* Sn₂ZnCdAs₄ (I4̄, tetragonal), (110) surface plane, As termination above CdSn, from the bulk band edges: hybrid DFT (HSE06) electron affinity 4.7 eV